Computed values

rhombohedral Sc₂Ti₂Ir₃ in R-3m by SG4 (remark: doubtful: it includes the strain energy of another functional's geometry) -> E_f -0.8 eV atom⁻¹